Compound & Method & Remark & Result \\
\hline
the reaction Al(CH3)3Br* + MoO2Br* → Al(CH3)2Br* + MoO2(CH3)Br* on Mo(111) & harmonic transition-state theory on rev-vdW-DF2 & this method missed its lab check on barriers; close to its periodic image, so may depend on the cell's size; only an estimate, as no saddle converged; further bonds break past the saddle & log10 of the forward rate constant in s⁻¹ at 200 °C, per site at unit coverages 11.3; log10 of the forward rate constant in s⁻¹ at 300 °C, per site at unit coverages 11.5; log10 of the forward rate constant in s⁻¹ at 400 °C, per site at unit coverages 11.6; log10 of the reverse rate constant in s⁻¹ at 300 °C, per site at unit coverages -0.6 \\
*RuCl2(CO)3 + *B → *RuCl(CO)3 + *BCl on Ru(0001) & harmonic transition-state theory on r²SCAN+rVV10//rev-vdW-DF2 & the same calculation in rev-vdW-DF2 missed its lab check on barriers & log10 of the forward rate constant in s⁻¹ at 200 °C, per site at unit coverages 4.6; log10 of the forward rate constant in s⁻¹ at 300 °C, per site at unit coverages 5.9; log10 of the forward rate constant in s⁻¹ at 400 °C, per site at unit coverages 6.8; log10 of the reverse rate constant in s⁻¹ at 300 °C, per site at unit coverages 2.3 \\
surface reaction AlH(N(CH3)3)(ads) → AlH(ads) + N(CH3)3(ads) on Al3Ta(110) with Al termination & harmonic transition-state theory on RPBE//rev-vdW-DF2 & - & log10 k_f(200 °C) in s⁻¹ 7.7; log10 k_f(300 °C) in s⁻¹ 8.7; log10 k_f(400 °C) in s⁻¹ 9.5; log10 of the reverse rate constant in s⁻¹ at 300 °C, per site at unit coverages 9.7 \\
*CHCHCHCCHCO + *O → *CCHCHCCHCO + *OH on Ir(111) & harmonic transition-state theory on rev-vdW-DF2 & this method missed its lab check on barriers & log10 of the forward rate constant in s⁻¹ at 200 °C, per site at unit coverages -2.7; log10 of the forward rate constant in s⁻¹ at 300 °C, per site at unit coverages 0.2; log10 of the forward rate constant in s⁻¹ at 400 °C, per site at unit coverages 2.3; log10 of the reverse rate constant in s⁻¹ at 300 °C, per site at unit coverages 1.8 \\